Calculated properties

1. film of P4<sub>2</sub>/mnm V<sub>8</sub>N(110) on P6<sub>3</sub>/mmc K<sub>3</sub>Bi(10-11): r²SCAN+rVV10 (remark: this method failed a lab check: work of separation) work of separation 1.17 J m-2